Simulation summary

BaMg3S4 (P63/mmc), on the lattice of BaMg3Se4
functional: r2SCAN meta-GGA
remark: without LO-TO splitting
highest phonon wavenumber at q = 0 (without LO–TO splitting): 321 cm-1